Calculated properties

Task: estimate the r2SCAN result for tetragonal AlMgY2 [#123].
Answer: elastic constant C11 124 GPa, elastic constant C12 -1.0 GPa, elastic constant C13 44.8 GPa, elastic constant C33 78.2 GPa, elastic constant C44 63.5 GPa and elastic constant C66 19.8 GPa

Task: estimate the r²SCAN+rVV10 result for monoclinic ScLa2K3Te6 [#12].
Answer: K 3p orbital occupancy per atom 6.0, DOS-weighted average of E − E_VBM over occupied K 3p states -13.62 eV, La 5d orbital occupancy per atom 1.8, La 4f orbital occupancy per atom 0.2, DOS-weighted average of E − E_VBM over occupied La 4f states -0.85 eV and Sc 3d orbital occupancy per atom 1.6

Task: estimate the r2SCAN result for AgCuIn2Sn2S8 [Imm2].
Answer: E_f -0.57 eV per atom

Q: What does r²SCAN+U give for FeGaIrO6 [P-31c]?
A: The ab-plane effective electron mass is 0.87 m_e and the me*[001] is 2.5 m_e.